Within GGA-PBEsol, rhombohedral Al9AgCu2Ti3 (space group R3, No. 146) is found to have a theoretical E_g of 0.00 eV.

Within HSE06, Hf at the Ta position (Hf_{Ta}) in orthorhombic CoTaSi (space group Pnma, No. 62) (on 1 of 8 sublattice sites) is found to have a density of states within about 0.4 eV of the Fermi energy of 0.237 states/eV per atom.